First-principles data

Cu3PtNi2 [R-3m, No. 166] by DFT-r2SCAN => mean atoms-in-molecules (AIM) charge on Ni 0.09 e, mean atoms-in-molecules (AIM) charge on Pt -0.70 e, mean atoms-in-molecules (AIM) charge on Cu 0.17 e
Ba2AgGeSi2 [Fmmm] by DFT-r2SCAN => abs. cross section per particle volume (small sphere in water, 400–700 nm) 12 μm²/μm³, abs. cross section per particle volume (small sphere in water, 700–1350 nm) 5.2 μm²/μm³
Bi3Eu2SrNa3 [Amm2, No. 38] by r2SCAN+rVV10 => EFG V_zz (Sr) 4.32 ×10²¹ V/m², (V_xx − V_yy)/V_zz at the Sr site 0.22, magnitude of e²qQ/h at the Sr site 31.9 MHz, Sr NQR frequency ν_NQR (highest line) 5.29 MHz, EFG V_zz (Eu) 9.26 ×10²¹ V/m², (V_xx − V_yy)/V_zz at the Eu site 0.05
In2Ni3Sr [P6/mmm, No. 191] by DFT-r2SCAN => magnitude of e²qQ/h at the Ni site 0.501 MHz, Ni NQR frequency ν_NQR (highest line) 0.250 MHz, EFG V_zz (In) -12.7 ×10²¹ V/m², (V_xx − V_yy)/V_zz at the In site 0.00, magnitude of e²qQ/h at the In site 237 MHz, In NQR frequency ν_NQR (highest line) 39.5 MHz
Ta3CrCa3N8 [R-3m, No. 166] by r2SCAN shifted to the HSE06 gap => refractive index perpendicular to the c axis at 589 nm 3.18, index of refraction for c-polarized light (589 nm) 2.87
Ag9Ge2O8I [C2/m, No. 12] by DFT-r2SCAN => cell volume per atom 16.6 Å³/atom
PdTlRbBr4 [Pmmm, No. 47] by r2SCAN+rVV10 => electron effective mass 0.83 m₀
In3IrK [Pm-3m, No. 221] by DFT-r2SCAN => cell volume per atom 28.2 Å³/atom